First-principles data

Q: What does r2SCAN give for YZnGe (space group P63/mmc)?
A: The compression modulus is 85 GPa.

Q: What does r2SCAN give for Ca6Mg2O (space group #225)?
A: The rigidity modulus is 14 GPa and the E-modulus is 37 GPa.